With r2SCAN, we obtain for ordered KBa₂SrCrZr₀.₅Ti₀.₅Ru₂O₁₂ in C2/m a D_calc of 6.08 g/cm^3, an E_hull (compound itself excluded from the hull) of 49 meV atom⁻¹ and a cohesive energy of 5.53 eV atom⁻¹.

With r2SCAN, we obtain for ReRuIr2 in Cmcm a D_calc of 19.85 g/cm^3, an E_hull (compound itself excluded from the hull) of -11 meV atom⁻¹, a cohesive energy of 7.23 eV atom⁻¹ and a N(E_F) of 0.59 per eV per atom.

Calculations on FeTa₃N₆ in C2/m with r2SCAN+rVV10 yield a D_calc of 9.25 g/cm^3, an E_hull (compound itself excluded from the hull) of 48 meV atom⁻¹, a cohesive energy of 6.91 eV atom⁻¹ and a N(E_F) of 0.10 per eV per atom.

Calculations on Cr₂IrSe₅ in P2₁/m with r2SCAN+rVV10 yield a D_calc of 7.19 g/cm^3, an E_hull (compound itself excluded from the hull) of 43 meV atom⁻¹, a cohesive energy of 4.21 eV atom⁻¹ and a N(E_F) of 0.19 per eV per atom.

With r2SCAN, we obtain for Ni₃Ga₂Ge in P2₁2₁2₁ a D_calc of 8.73 g/cm^3, an E_hull (compound itself excluded from the hull) of 27 meV atom⁻¹, a cohesive energy of 4.25 eV atom⁻¹ and a N(E_F) of 0.31 per eV per atom.

With r2SCAN, we obtain for ordered LuFe₂Ge₀.₅Si₀.₅C in Pmma a D_calc of 8.70 g/cm^3, an E_hull (compound itself excluded from the hull) of 12 meV atom⁻¹, a cohesive energy of 5.51 eV atom⁻¹ and a N(E_F) of 0.29 per eV per atom.

Calculations on Cs3Ca7Cl2F15 in Cmcm (no spin) with r2SCAN yield a D_calc of 3.64 g/cm^3 and a cohesive energy of 5.03 eV atom⁻¹.

Calculations on VCu₂Bi in I4/mmm with r2SCAN+rVV10 yield a D_calc of 9.24 g/cm^3, an E_hull (compound itself excluded from the hull) of 135 meV atom⁻¹, a cohesive energy of 3.82 eV atom⁻¹ and a N(E_F) of 0.45 per eV per atom.

Calculations on FePtSi₂ in Pmn2₁ with r2SCAN yield a D_calc of 9.41 g/cm^3, an E_hull (compound itself excluded from the hull) of 45 meV atom⁻¹, a cohesive energy of 5.37 eV atom⁻¹ and a N(E_F) of 0.22 per eV per atom.

Calculations on NiFe3O5F in P21 with r2SCAN+U yield a D_calc of 5.26 g/cm^3 and an E_hull (compound itself excluded from the hull) of 31 meV atom⁻¹.

Calculations on LiPt₂ScO₆ in Cmmm with r2SCAN yield a D_calc of 8.16 g/cm^3 and a cohesive energy of 5.04 eV atom⁻¹.

Calculations on MgTiNb2 in P-3m1 with r2SCAN yield a D_calc of 5.70 g/cm^3, an E_hull (compound itself excluded from the hull) of 41 meV atom⁻¹, a cohesive energy of 4.77 eV atom⁻¹ and a N(E_F) of 1.08 per eV per atom.

Calculations on IrCuSi₂ in Pmc2₁ with r2SCAN yield a D_calc of 9.38 g/cm^3, a cohesive energy of 5.41 eV atom⁻¹ and a N(E_F) of 0.227 per eV per atom.

With PBEsol, we obtain for VPd5 in Cmmm a D_calc of 11.35 g/cm^3, an E_hull (compound itself excluded from the hull) of 4 meV atom⁻¹ and a N(E_F) of 1.05 per eV per atom.

With r2SCAN+rVV10, we obtain for LaCr₃As₃ in P2₁/m a D_calc of 6.14 g/cm^3, an E_hull (compound itself excluded from the hull) of 183 meV atom⁻¹, a cohesive energy of 4.10 eV atom⁻¹ and a N(E_F) of 0.52 per eV per atom.

Calculations on Sr₂Be₃Sc₂SiO₁₀ in R3m with r2SCAN yield a D_calc of 4.05 g/cm^3, an E_hull (compound itself excluded from the hull) of 129 meV atom⁻¹ and a cohesive energy of 6.32 eV atom⁻¹.

With r2SCAN, we obtain for Hf2MnIn in P4/mmm a D_calc of 11.81 g/cm^3, an E_hull (compound itself excluded from the hull) of 78 meV atom⁻¹, a cohesive energy of 4.73 eV atom⁻¹ and a N(E_F) of 0.24 per eV per atom.

Calculations on π-yttrium borate with r2SCAN yield a D_calc of 4.50 g/cm^3, an E_hull (compound itself excluded from the hull) of -83 meV atom⁻¹ and a cohesive energy of 7.14 eV atom⁻¹.

Calculations on AuSiNS in Pca2₁ with r2SCAN+rVV10 yield a D_calc of 7.32 g/cm^3, an E_hull (compound itself excluded from the hull) of 148 meV atom⁻¹, a cohesive energy of 4.73 eV atom⁻¹ and a N(E_F) of 0.09 per eV per atom.

Calculations on AgSn2 in I4/mcm (no spin) with r2SCAN+rVV10 yield a D_calc of 8.22 g/cm^3, a cohesive energy of 3.26 eV atom⁻¹ and a N(E_F) of 0.384 per eV per atom.

Calculations on MnBe₃ in I4/mmm with r2SCAN yield a D_calc of 4.05 g/cm^3, a cohesive energy of 3.74 eV atom⁻¹ and a N(E_F) of 0.13 per eV per atom.

Calculations on Hf₇S₉ in Cm with r2SCAN+rVV10 yield a D_calc of 8.60 g/cm^3, a cohesive energy of 6.42 eV atom⁻¹ and a N(E_F) of 0.349 per eV per atom.

Calculations on CrTiN₂ in R3̄m with PBEsol yield a D_calc of 6.00 g/cm^3, an E_hull (compound itself excluded from the hull) of 93 meV atom⁻¹ and a N(E_F) of 0.27 per eV per atom.

With r2SCAN+rVV10, we obtain for NaGaSn in F4̄3m a D_calc of 4.94 g/cm^3, an E_hull (compound itself excluded from the hull) of 38 meV atom⁻¹, a cohesive energy of 2.75 eV atom⁻¹ and a N(E_F) of 0.05 per eV per atom.

Calculations on BaZnSi₃ in Pnma with r2SCAN+rVV10 yield a D_calc of 4.44 g/cm^3, an E_hull (compound itself excluded from the hull) of 26 meV atom⁻¹, a cohesive energy of 3.98 eV atom⁻¹ and a N(E_F) of 0.18 per eV per atom.

Calculations on ZnGa₂ZrN₄ in P3m1 (non-spin-polarized) with r2SCAN yield a D_calc of 6.34 g/cm^3 and a cohesive energy of 4.83 eV atom⁻¹.

Calculations on Mo4C3 in Pmn21 (no spin) with r2SCAN yield a D_calc of 8.83 g/cm^3, a cohesive energy of 6.56 eV atom⁻¹ and a N(E_F) of 0.39 per eV per atom.

With r2SCAN, we obtain for Mn₃RhH in Ama2 a D_calc of 7.64 g/cm^3, an E_hull (compound itself excluded from the hull) of 46 meV atom⁻¹, a cohesive energy of 3.71 eV atom⁻¹ and a N(E_F) of 0.46 per eV per atom.

With r2SCAN, we obtain for TaMoO in C2 a D_calc of 11.43 g/cm^3, an E_hull (compound itself excluded from the hull) of 144 meV atom⁻¹, a cohesive energy of 6.88 eV atom⁻¹ and a N(E_F) of 0.42 per eV per atom.

Calculations on Bi₃CuO₆ in P2/m with r2SCAN+U+rVV10 yield a D_calc of 9.10 g/cm^3 and an E_hull (compound itself excluded from the hull) of 84 meV atom⁻¹.

Calculations on Mg5CBi2 in C2/m with r2SCAN+rVV10 yield a D_calc of 5.39 g/cm^3, an E_hull (compound itself excluded from the hull) of 48 meV atom⁻¹, a cohesive energy of 2.88 eV atom⁻¹ and a N(E_F) of 0.02 per eV per atom.

With r2SCAN+rVV10, we obtain for BiFeInTe4 in P-1 a D_calc of 6.43 g/cm^3, an E_hull (compound itself excluded from the hull) of 35 meV atom⁻¹, a cohesive energy of 3.12 eV atom⁻¹ and a N(E_F) of 0.12 per eV per atom.